First-principles data

When CuCd2Zn3O6 (space group R3) is calculated with r²SCAN, the formation enthalpy is -1.2 eV atom⁻¹.
We ran optB88-vdW on Rb2Li2SSe (space group P4mm) and found that its formation enthalpy is -1.4 eV atom⁻¹.
When Sr₂HfTe₄ (space group Pbam) is calculated with SevenNet-l3i5+D3(BJ) (machine-learned potential), the formation enthalpy is -1.3 eV atom⁻¹.
We ran GGA-PBEsol on Rb2HfBr6 (space group I4/m) and found that its formation enthalpy is -1.8 eV atom⁻¹.
When In₃Ga₂AsSb₄ (space group R3m) is calculated with SOGGA, the formation enthalpy is -0.1 eV atom⁻¹.
When CsClF₆ (space group R3̄m) is calculated with SevenNet-0 (machine-learned potential), the formation enthalpy is -1.2 eV atom⁻¹.
When InAlTe₃ (space group R32) is calculated with PET-OMAD-S (machine-learned potential), the formation enthalpy is -0.3 eV atom⁻¹.
We ran GGA-PBEsol on Tl2SnPbS3 (space group Cm) and found that its formation enthalpy is -0.4 eV atom⁻¹.
When RbK₂OCl (space group P4/mbm) is calculated with HSE, the formation enthalpy is -1.4 eV atom⁻¹.
When GaCuOS (space group R-3m) is calculated with MACE-MPA-0 (machine-learned potential), the formation enthalpy is -0.8 eV atom⁻¹.
When RbCsAg3AuP2 (space group Cm) is calculated with r2SCAN+SOC, the formation enthalpy is -0.3 eV atom⁻¹.
We ran SevenNet-0 (machine-learned potential) on Ta₂Nb₃VAsP₅ (space group Cm) and found that its formation enthalpy is -0.8 eV atom⁻¹.
When Ba₃SrTaNbS₉ (space group P3m1) is calculated with WC (remark: doubtful: it includes the strain energy of another functional's geometry), the formation enthalpy is -1.6 eV atom⁻¹.
We ran r²SCAN on Sr₃AlIn₂ (space group P4/mmm) and found that its formation enthalpy is -0.4 eV atom⁻¹.
We ran PET-OMAD-S (machine-learned potential) on Ti₂PtPd₃ (space group Pmm2) and found that its formation enthalpy is -0.7 eV atom⁻¹.
We ran GGA-PBEsol on CdHg₂Zn₃S₆ (space group P3m1) and found that its formation enthalpy is -0.6 eV atom⁻¹.
When BaGa2As2 (space group R-3m) is calculated with MS0 (remark: doubtful: it includes the strain energy of another functional's geometry), the formation enthalpy is -0.7 eV atom⁻¹.
We ran PET-OMat-S (machine-learned potential) on ordered Sn₀.₃₇₅Si₀.₆₂₅ (space group P4̄3m) and found that its formation enthalpy is 0.1 eV atom⁻¹.
When Ag2CdPbS2Se2 (space group Fmm2) is calculated with SevenNet-l3i5 (machine-learned potential), the formation enthalpy is -0.2 eV atom⁻¹.
We ran PET-OMat-S+D3(BJ) (machine-learned potential) on CuHg₂AlS₄ (space group I4̄2m) and found that its formation enthalpy is -0.5 eV atom⁻¹.
We ran MS-PBEl on CaCu₂Si₂N (space group I4/mmm) and found that its formation enthalpy is -0.4 eV atom⁻¹.
When RuSi (space group F4̄3m) is calculated with RPA@r2SCAN, the formation enthalpy is 0.5 eV atom⁻¹. In the lab, RuSi (phase not stated) shows a formation enthalpy of -84.098 kJ/mol.
When Ca2PdIn (space group P4/mmm) is calculated with GGA-PBEsol, the formation enthalpy is -0.5 eV atom⁻¹.
When Cd₂Si₂Bi₃Sb (space group C2) is calculated with TM (remark: doubtful: this method may have relaxed the cell to another structure than the given one), the formation enthalpy is 0.3 eV atom⁻¹.
We ran revTPSS on HfSb2 (space group P4/nmm) (remark: doubtful: it includes the strain energy of another functional's geometry) and found that its formation enthalpy is -0.4 eV atom⁻¹.
We ran PET-MAD-S 1.6 (machine-learned potential) on TlCdInCl₆ (space group P312) and found that its formation enthalpy is -1.4 eV atom⁻¹.
We ran r2SCAN+SOC on BaMg₄Sn₂Si (space group P4/mmm) and found that its formation enthalpy is -0.4 eV atom⁻¹.
When TaRu₂RhAl₂ (space group P4mm) is calculated with revTPSS, the formation enthalpy is -0.7 eV atom⁻¹.
When CaO is calculated with OFR2, the formation enthalpy is -3.0 eV atom⁻¹. Experimentally, it has a formation enthalpy of -635.09 kJ/mol (lime, 298 K, calorimetry).
We ran r2SCAN+SOC on SrMgTiPt2 (space group I-4m2) and found that its formation enthalpy is -0.8 eV atom⁻¹.
We ran GGA-PBEsol on Ga₇P₃AsSb₃ (space group R3m) and found that its formation enthalpy is -0.2 eV atom⁻¹.
We ran LAK on Zr5C2N3 (space group P-6m2) and found that its formation enthalpy is -1.0 eV atom⁻¹.